formula, system, theory, newly formed H–Ge bond distance in the final state [Å]
otherwise clean Si(001)-(2×1) surface whose top layer is Ge, "reaction SiHCl* → SiCl* + H* (decomposition of an adsorbed fragment; the group's H moves to a surface Ge atom that is two bonds from its site) bridging the two atoms of one dimer (Ge and Ge), lateral cell size 2.36 nm²", r2SCAN+rVV10, 1.54